At the WC level, the (110) face of ordered CsBr0.5I0.5 in P4/mmm, no. 123 (thickness t = 15.5 Å) (remark: doubtful: it includes the strain energy of another functional's geometry) shows a surface energy of 0.1 J/m².